Si(110) covered by nitrided SiO<sub>2</sub>, Si dangling bond (backed by three Si, a centre of the Pb family) near the interface, distance from interface 2 into the Si: 1.0 Å by r2SCAN (remark: one site in one model; one charge is only metastable; the same calculation in HSE06 failed its lab check) => E(+1/0) − E<sub>V</sub>, with E<sub>V</sub> of Si -0.12 eV